DFT results

1. AgTe3 (space group No. 229), (321) slab: r²SCAN+rVV10 surface energy 0.43 J/m2
2. La4Al3O10 (space group No. 139): r2SCAN tensile strain at the peak stress 16 %, ideal tensile strength along c 17.6 GPa
3. Rb4CuSi2O7 (space group P-1): r²SCAN+U largest atomic moment 0.63 μB, magnetisation 0.00 T, lead of parallel spins over the best other order -1 meV per magnetic atom
4. Ag2MgSiSe3S (space group Cm), (001) surface: r2SCAN (remark: may be polar) surface energy 1.02 J/m2